Computed values

r2SCAN ΔSCF on r2SCAN+rVV10 geometries predicts that a surface N atom (bonded to 3 Si; 0.4 Å below the adsorbate-free surface's top heavy atom; N-Si 1.73 to 1.93 Å) beside reacted MoF6 (split into F3Mo (on N) and 3 × F (on Si)) on pristine β-Si₃N₄(0001) (0.67 nm⁻² coverage) (remark: its lab check passed, but had no case like this; the surface is metastable, as it has a lower form; other products may be lower) has a core-level N 1s binding energy (from the vacuum level of the adsorbate-free surface, calibrated to one measured line) of 402.70 eV, a core-level N 1s binding-energy shift (relative to the substrate's own line) of 0.06 eV, an initial-state part of the N 1s shift (relative to the substrate's own line) of 0.35 eV and a final-state (screening) part of the N 1s shift (relative to the substrate's own line) of -0.29 eV.

HSE06 ΔSCF on r2SCAN+rVV10 geometries predicts that an N atom (in H6NSi2; bonded to 2 Si, and to Hf of the surface) of reacted trisilylamine (split into H6NSi2 (on Hf) and SiH3 (on O)) on monoclinic HfO₂ with a fluorinated (001) face carrying bridging fluorine at an areal density of 7.6 nm⁻² (0.95 nm⁻² coverage) (remark: its lab check passed, but had no case like this; one of several forms of this termination; the surface is metastable, as it has a lower form; other products may be lower) has a core-level N 1s binding energy (from the vacuum level of the adsorbate-free surface, calibrated to one measured line) of 402.36 eV.